* Ba2PtP2 (space group C2/m): r2SCAN+rVV10 density of electronic states at εF 0.40 per eV per atom
* Ca8MgZn2 (space group C2/m): r2SCAN local magnetic moment on Zn -0.12 μB
* HoCuAl (space group P-62m): r2SCAN shear modulus μ 45.6 GPa, Young's modulus of elasticity 117 GPa, Poisson ratio (ν) 0.29, mass density 7.61 g/cm3, hydrostatic bulk modulus 91.6 GPa, universal anisotropy index A^U 0.92
* BaSrPtGa (space group R3m): r2SCAN+rVV10 number of 5p electrons per barium atom in filled states 6.0, normalized first moment of the occupied Ba 5p projected density of states about EF -14.12 eV, number of 5d electrons per platinum atom in filled states 9.2, normalized first moment of the occupied Pt 5d projected density of states about EF -3.24 eV, number of 4s electrons per gallium atom in filled states 1.6, normalized first moment of the occupied Ga 4s projected density of states about EF -6.28 eV